DFT results

delafossite CuInO₂ was studied in revPBE+D3, where its calculated minimum direct band gap equals 0.70 eV.

Within DFT (LDA), scheelite-type CaWO₄ (remark: the highest of several in any direction) is found to have a zone-centre longitudinal optic mode frequency of 899 cm^-1.

Within vdW-DF2, ZrCl₃ (P6₃/mcm, No. 193) is found to have a formation energy from the elements of -2.03 eV/atom. In the lab, ZrCl3 (phase not stated) shows a formation enthalpy of -170.7 kcal/mol (298 K).

antifluorite Li₂Se (Fm-3m, No. 225) was studied in DFT (LDA), where its unit-cell edge length a equals 5.848 Å. Experiment gives it a = 6.01 Å (cF12).